First-principles data

amorphous Ga-Zn-O with Ga:Zn = 1:2, Ga atom (bonded to 4 O; 2.45 Å from the defect) at interstitial H (charge +1; as a hydroxyl; nearest metals Ga at 2.5 Å, Zn at 2.5 Å, Zn at 2.8 Å, Ga at 3.0 Å and Zn at 3.3 Å)
functional: HSE06 on r²SCAN geometries
remark: such values missed their lab check; a learned potential made the glass; includes a lasting rearrangement of the glass
gallium-71 quadrupolar coupling C_Q: -16.6 MHz

amorphous Ga-Zn-O with Ga:Zn = 2:1, Ga atom (bonded to 4 O; 3.10 Å from the defect) at an O vacancy holding two H (charge +2; as one H on metal and a hydroxyl; the missing O was bonded to 2 Ga and 1 Zn; nearest metals Zn at 1.7 Å, Ga at 1.8 Å, Ga at 3.1 Å, Ga at 3.3 Å and Ga at 3.3 Å)
functional: HSE06 on r²SCAN geometries
remark: such values missed their lab check; a learned potential made the glass; includes a lasting rearrangement of the glass
gallium-71 quadrupolar coupling C_Q: 19.5 MHz

amorphous 2:3:1 indium-gallium-zinc oxide, Ga atom (bonded to 4 O at 1.85 to 1.93 Å), pristine structure from quench run 3
functional: r2SCAN meta-GGA
remark: such values missed their lab check; a learned potential made the glass
gallium-71 quadrupolar coupling C_Q: 23.6 MHz
quadrupolar asymmetry parameter η$_{Q}$: 0.48

amorphous 10:1:1 indium-gallium-zinc oxide, Ga atom (bonded to 5 O; 3.78 Å from the defect) at an O vacancy holding one H (charge +1; as H on metal; the missing O was bonded to 4 In; nearest metals In at 2.0 Å, In at 2.5 Å, In at 2.6 Å, In at 3.4 Å and In at 4.2 Å)
functional: LAK on r²SCAN geometries
remark: such values missed their lab check; a learned potential made the glass
gallium-71 quadrupolar coupling C_Q: 24.2 MHz

amorphous 1:4:1 indium-gallium-zinc oxide, Ga atom (bonded to 3 O and 1 H; to 4 O without the defect; 1.77 Å from the defect) at an O vacancy holding one H (charge +1; as H on metal; the missing O was bonded to 3 Ga; nearest metals Ga at 1.8 Å, Ga at 2.0 Å, Ga at 2.5 Å, Ga at 3.4 Å and In at 3.6 Å)
functional: HSE06 on r²SCAN geometries
remark: such values missed their lab check; a learned potential made the glass
gallium-71 quadrupolar coupling C_Q: 28.5 MHz

amorphous Ga-Zn oxide (Ga:Zn = 5:1), Ga atom (bonded to 4 O at 1.80 to 1.88 Å) (the lower in coupling of 2 such), defect-free, quenched sample 4
functional: HSE06 on r²SCAN geometries
remark: such values missed their lab check; a learned potential made the glass
gallium-71 quadrupolar coupling C_Q: 14.0 MHz

amorphous In-Ga-O with In:Ga = 1:2, Ga atom (bonded to 5 O; 3.83 Å from the defect) at an O vacancy (charge 0; the missing O was bonded to 1 In and 3 Ga; nearest metals Ga at 1.6 Å, Ga at 1.7 Å, Ga at 2.3 Å, In at 2.7 Å and Ga at 3.2 Å)
functional: r2SCAN meta-GGA
remark: such values missed their lab check; a learned potential made the glass
gallium-71 quadrupolar coupling C_Q: -19.7 MHz
quadrupolar asymmetry parameter η$_{Q}$: 0.49

amorphous In-Ga-Zn oxide (In:Ga:Zn = 1:2:1), Ga atom (bonded to 4 O; 3.84 Å from the defect) at an O vacancy (charge 0; the missing O was bonded to 1 In and 2 Ga; nearest metals Ga at 1.5 Å, Ga at 1.8 Å, In at 2.9 Å, In at 2.9 Å and Zn at 3.2 Å)
functional: r2SCAN meta-GGA
remark: such values missed their lab check; a learned potential made the glass
gallium-71 quadrupolar coupling C_Q: 30.4 MHz
quadrupolar asymmetry parameter η$_{Q}$: 0.60

amorphous 3:2:1 indium-gallium-zinc oxide, Ga atom (with a share of the trapped electrons; neighbours O at 1.88, 1.89 and 1.98 Å; nearest metal Ga at 2.60 Å; 1.68 Å from the defect) at an O vacancy (charge 0; the missing O was bonded to 1 In and 2 Ga; nearest metals Ga at 1.5 Å, Ga at 1.7 Å, In at 2.7 Å, Ga at 3.3 Å and Zn at 3.6 Å)
functional: HSE06 on r²SCAN geometries
remark: such values missed their lab check; a learned potential made the glass
gallium-71 quadrupolar coupling C_Q: 23.4 MHz
quadrupolar asymmetry parameter η$_{Q}$: 0.17

amorphous Ga-Zn-O with Ga:Zn = 1:1, Ga atom (with a share of the trapped electrons; neighbours O at 1.84, 1.97 and 1.98 Å; nearest metal Zn at 2.65 Å; 1.62 Å from the defect) at an O vacancy (charge 0; the missing O was bonded to 1 Ga and 3 Zn; nearest metals Zn at 1.6 Å, Ga at 1.6 Å, Zn at 1.8 Å, Ga at 3.0 Å and Zn at 3.0 Å)
functional: HSE06 on r²SCAN geometries
remark: such values missed their lab check; a learned potential made the glass
gallium-71 quadrupolar coupling C_Q: -24.7 MHz
quadrupolar asymmetry parameter η$_{Q}$: 0.57

underdense amorphous InGaZnO$_{4}$ of density 5.53 g/cm³, Ga atom (bonded to 4 O; 3.87 Å from the defect) at an O vacancy with one H 4.3 Å away (charge +1; as H on metal; the missing O was bonded to 3 Ga and 1 Zn; the metals nearest to the vacant site are Ga at 2.1 Å, Zn at 2.2 Å, Ga at 2.4 Å, Ga at 2.5 Å and Ga at 3.1 Å)
functional: LAK on r²SCAN geometries
remark: such values missed their lab check; a learned potential made the glass; the structure isn't a minimum in HSE06
gallium-71 quadrupolar coupling C_Q: 15.8 MHz

amorphous In-Ga-Zn oxide (In:Ga:Zn = 1:1:2), Ga atom (neighbours O at 1.85, 1.85 and 1.85 Å; H at 1.62 Å; nearest metal In at 2.98 Å; 1.62 Å from the defect) at an O vacancy holding one H (charge +1; as H on metal; the missing O was bonded to 2 Ga and 1 Zn; nearest metals Ga at 1.7 Å, Zn at 2.1 Å, Ga at 2.4 Å, Zn at 3.5 Å and Zn at 3.6 Å)
functional: r2SCAN meta-GGA
remark: such values missed their lab check; a learned potential made the glass
gallium-71 quadrupolar coupling C_Q: -11.4 MHz
quadrupolar asymmetry parameter η$_{Q}$: 0.68

amorphous Ga2O3, Ga atom (bonded to 5 O; 3.51 Å from the defect) at interstitial H (charge +1; as a hydroxyl; nearest metals Ga at 2.4 Å, Ga at 2.5 Å, Ga at 2.7 Å, Ga at 3.0 Å and Ga at 3.5 Å)
functional: LAK on r²SCAN geometries
remark: such values missed their lab check; a learned potential made the glass; includes a lasting rearrangement of the glass
gallium-71 quadrupolar coupling C_Q: 21.8 MHz

amorphous In-Ga-O with In:Ga = 1:1, Ga atom (bonded to 4 O; 2.40 Å from the defect) at interstitial H (charge -1; as a hydroxyl; nearest metals Ga at 2.4 Å, In at 2.5 Å, In at 2.6 Å, Ga at 2.6 Å and Ga at 2.8 Å)
functional: HSE06 on r²SCAN geometries
remark: such values missed their lab check; a learned potential made the glass; it may ionize in a larger cell; metals trap two of the electrons, and in HSE06 such forms are almost never as stable as charge +1; includes a lasting rearrangement of the glass
gallium-71 quadrupolar coupling C_Q: -9.4 MHz

amorphous In-Ga-O with In:Ga = 1:5, Ga atom (bonded to 4 O at 1.81 to 1.92 Å), pristine structure from quench run 7
functional: HSE06 on r²SCAN geometries
remark: such values missed their lab check; a learned potential made the glass
gallium-71 quadrupolar coupling C_Q: 18.2 MHz

amorphous 1:1:4 indium-gallium-zinc oxide, Ga atom (bonded to 4 O; 3.71 Å from the defect) at interstitial H (charge +1; as a hydroxyl; nearest metals Zn at 2.4 Å, Zn at 2.4 Å, Zn at 2.4 Å, Zn at 2.6 Å and In at 2.7 Å)
functional: LAK on r²SCAN geometries
remark: such values missed their lab check; a learned potential made the glass; includes a lasting rearrangement of the glass
gallium-71 quadrupolar coupling C_Q: -13.2 MHz

amorphous In-Ga-O with In:Ga = 3:1, Ga atom (bonded to 5 O; 2.24 Å from the defect) at interstitial H (charge +1; as a hydroxyl; nearest metals Ga at 2.2 Å, In at 2.6 Å, In at 2.6 Å, In at 2.7 Å and In at 2.7 Å)
functional: HSE06 on r²SCAN geometries
remark: such values missed their lab check; a learned potential made the glass
gallium-71 quadrupolar coupling C_Q: 16.4 MHz

amorphous 1:3:2 indium-gallium-zinc oxide, Ga atom (bonded to 4 O at 1.84 to 1.91 Å), pristine structure from quench run 8
functional: HSE06 on r²SCAN geometries
remark: such values missed their lab check; a learned potential made the glass
gallium-71 quadrupolar coupling C_Q: 18.9 MHz

amorphous 4:1:1 indium-gallium-zinc oxide, Ga atom (bonded to 5 O at 1.88 to 2.22 Å), pristine structure from quench run 5
functional: HSE06 on r²SCAN geometries
remark: such values missed their lab check; a learned potential made the glass
gallium-71 quadrupolar coupling C_Q: -11.3 MHz